Simulation summary

monoclinic zirconium oxide, niobium–carbon complex (NbZr–CO), charge -2, spin 1/2, on the O site with 4 Zr at a mean 2.21 Å, about C1 symmetry, nucleus: O with 2 Zr at 2.03 to 2.12 Å and 1 Nb at 2.11 Å, 2.11 Å from the atom with the most spin; r2SCAN on HSE06 geometries; e²qQ/h for ¹⁷O: -1.04 MHz; Voronoi spin population of the atom: 0.026 electrons
TiN(100) (clean surface), O atom (in C3H7O; bonded to C, and to Ti of the surface) of the adsorbed product of the step Ti(OiPr)4 → Ti(OiPr)3* + OiPr*, coverage 0.86 per nm²; r2SCAN on r2SCAN+rVV10 geometries (remark: not fully relaxed in its magnetic state; the product may have lower forms); O Bader charge (ground state): -1.21 e
the aqueous cleavage of the Si-O bond of Si(OSiH3)F2-OSiH3 (a cluster model of SiO2) by acid hydrolysis with H3O⁺, 2 further explicit waters, etchant at 1 mol/L, associative path; LC-ωPBE-D3(BJ)/SMD//B3LYP-D4 (remark: this method missed its lab check; a lower path may exist; probably too high, as the hydronium must stay beside the bond); Δ‡G at 25 °C (greatest increase from the reactants or any preceding local minimum): 86.3 kJ/mol; decadic logarithm of the Eyring–Polanyi rate per bond in s⁻¹ at 25 °C with etchant at 1 mol dm⁻³: -2.3
prereaction complex for the ligand exchange MoHF5(g) + AlH3(g) → MoH2F4(g) + AlH2F(g), singlet; PW6B95-D3(BJ)//ωB97X-D3(BJ) (remark: not checked against measurements); relative enthalpy at 298 K (vs. separated reactants): -30.8 kJ/mol
Al(CH3CH(CH2)CH3)2(Me-amd)(ad) → Al(CH3CH(CH2)CH3)(Me-amd)(ad) + CH3CH(CH2)CH3(ad) (Al3Sc(111) slab, Al/Sc termination), Me-amd: N,N'-dimethylacetamidinate; harmonic transition-state theory on r2SCAN+rVV10//rev-vdW-DF2 (remark: the same calculation in rev-vdW-DF2 missed its lab check on barriers); log₁₀ of the surface reaction probability per collision from the gas phase at 300 °C: -1.1
adsorbed iron cluster of 6 atoms on clean ZrN(100), lowest form found, unreacted with the surface; r2SCAN+rVV10 (remark: this method missed its lab check; its magnetic state differs between methods); binding energy per atom relative to isolated adatoms (positive = bound): 0.58 eV; E_detach (one atom to an isolated adatom): 0.76 eV; E_form per atom (vs. bulk metal): 1.18 eV; energy released per atom on forming the adsorbed cluster from free gas-phase atoms (positive if exothermic): 3.70 eV; reaction energy for dissociation into adsorbed fragments of 4 and 2 atoms: 1.59 eV; reaction energy for dissociation into adsorbed fragments of 3 and 3 atoms: 2.34 eV
clean InSb (110), neutral P atom on Sb's site, 1.80 nm² cell; rev-vdW-DF2//r2SCAN+rVV10 (remark: r2SCAN+rVV10 missed its lab check); surface segregation energy referenced to layer 6, negative if favored: 0.25 eV; segregation energy, 6th atomic layer → 2nd atomic layer (negative = favourable): -0.02 eV; energy change on moving the atom from the sixth layer to the third layer: 0.07 eV; segregation energy from the sixth to the fourth atomic layer, negative if favourable: -0.01 eV
indium zinc oxide (amorphous, 1 In per 5 Zn), O atom (neighbours Zn at 1.89 Å (which has 4 O), Zn at 1.95 Å (4 O), Zn at 1.97 Å (4 O), Zn at 2.07 Å (4 O); 3.86 Å from the defect) at an O vacancy (charge 0; the missing O was bonded to 2 In and 2 Zn; nearest metals In at 1.5 Å, Zn at 2.0 Å, In at 2.5 Å, Zn at 2.5 Å and Zn at 3.3 Å), 1 eV broadening, energy scale calibrated to ZnO's measured peak; r2SCAN with half a core hole (remark: not checked against measurements; a learned potential made the glass; includes a lasting rearrangement of the glass); maximum cross-section σ_max of the 1st of 3 O K-edge absorption peaks: 1.10 Mb; σ_peak (O K-edge, 2nd of 3 peaks): 0.66 Mb; O K-edge XAS peak height (absolute cross section, 3rd of 3 peaks): 0.41 Mb
gallium zinc oxide (amorphous, 1 Ga per 1 Zn), Zn atom (bonded to 4 O; 2.87 Å from the defect) at interstitial H (charge -1; as H on metal; nearest metals Ga at 1.5 Å, Zn at 2.1 Å, Ga at 2.7 Å, Zn at 2.9 Å and Ga at 3.1 Å); LAK on r2SCAN geometries (remark: such values missed their lab check; a learned potential made the glass; usually not the lowest form at this charge; includes a lasting rearrangement of the glass); nuclear quadrupole coupling constant C_Q of ⁶⁷Zn: 20.7 MHz
gaseous MgCpCl, name: chloro(cyclopentadienyl)magnesium; ωB97M-V without VV10//ωB97X-D3(BJ); dipole moment μ: 3.02 D
amorphous In-Ga-Zn-O (In:Ga:Zn = 1:3:2), Ga atom (neighbours O at 1.86, 1.88, 1.88 and 1.94 Å; nearest metal Ga at 3.04 Å; 3.99 Å from the defect) at an O vacancy with one H 3.6 Å away (charge 0; as H on metal; the missing O was bonded to 1 Ga and 3 Zn; the metals nearest to the vacant site are Zn at 1.4 Å, Ga at 1.8 Å, Ga at 3.2 Å, Zn at 3.4 Å and Ga at 3.6 Å); HSE06 on r2SCAN geometries (remark: not checked against measurements; a learned potential made the glass; this method's Ga and In couplings were 30 to 70% too small in two measured radicals; the isotropic part lacks core polarization; this form is never the stable one in HSE06); ⁶⁹Ga Fermi-contact hyperfine constant: 45.3 MHz; smallest-magnitude principal component of the ⁶⁹Ga HFC tensor: 43.4 MHz; ⁶⁹Ga HFC tensor principal value of intermediate magnitude: 43.9 MHz; ⁶⁹Ga hyperfine coupling Azz (largest-magnitude principal value): 48.5 MHz
hydroxylated α-Al2O3(0001), with 15.3 bridging OH per nm², O atom (in a molecule with no bond to the surface; bonded to C; accepting 2 H bonds from O) of intact adsorbed benzaldehyde, coverage 0.73 per nm²; r2SCAN+rVV10; internuclear distance of the oxygen-carbon bond: 1.22 Å; shortest HB length rHB (H to acceptor, accepted from O–H): 1.93 Å; z coordinate relative to the highest non-hydrogen atom of the slab without adsorbate: 2.5 Å
amorphous In-Ga-Zn-O (In:Ga:Zn = 1:4:1), O atom (bonded to 1 In and 2 Ga; 3.80 Å from the defect) at interstitial H (charge +1; as a hydroxyl; nearest metals Ga at 2.4 Å, Ga at 2.6 Å, In at 2.6 Å, Zn at 2.8 Å and In at 3.3 Å); r2SCAN (remark: not checked against measurements; a learned potential made the glass; includes a lasting rearrangement of the glass; without the cell's charged background, about 0.2 eV higher per unit of positive charge; with the core hole its sign may differ); O 1s binding energy shift without final-state effects, relative to the O average in the defect-free film: 0.01 eV; initial-state O 1s core-level binding energy shift relative to the same atom in the defect-free structure: -0.02 eV
dissociation of adsorbed CH3C(O)O into adsorbed CH3CO and O on Pt(111); optB88-vdW//rev-vdW-DF2 (remark: not checked against measurements); energy change of the surface reaction, each species adsorbed on its own: 0.68 eV
amorphous HfO2 on amorphous SiO2, O atom (bonded to 1 Si at 1.59 Å and 1 Hf at 2.02 Å with an angle of 160°; 5.0 Å from the defect's centre; 0.2 Å into the amorphous SiO2 from the interface) at interstitial O (charge -2; 1.4 Å into the amorphous SiO2 from the interface) in a stack; r2SCAN ΔSCF on HSE06 geometries (remark: atoms' shifts narrowly missed their lab check; one small model of the interface; includes a wider rearrangement of the stack; a lower structure may be missing); ΔEB(O 1s) relative to the same atom in the defect-free system: -0.38 eV
SrTiO3/SrHfO3 superlattice (perovskite structure, (001) orientation), 2 and 2 cation planes in turn, stress-free, space group Pmc21, pseudocubic axes a ≤ b; LDA (remark: the same calculation in r2SCAN+rVV10 missed its lab check; the cell is polar, so this may be a frozen ferroelectric's response; omits the quantum motion that keeps real SrTiO3 non-polar); soft-mode wavenumber along a: 172 cm^-1; b-axis soft-mode frequency: 172 cm^-1; soft-mode frequency (E ∥ c): 112 cm^-1; a-axis soft-mode contribution normalized to the a-axis ionic dielectric constant: 0.10; Δε_soft/ε_ion along b: 0.10; soft-mode fraction of the ionic dielectric tensor component ε_ion,cc: 0.15